When the point defect Be_Sc in Al₇ScN₈ (#8) (chemically ordered alloy) is calculated with DD-RSH-CAM (remark: this charge state isn't settled), the distance from the Be atom to its nearest neighbour, N (charge +1) is 1.65 Å and the displacement of the Be atom from the lattice site (charge +1) is 0.48 Å.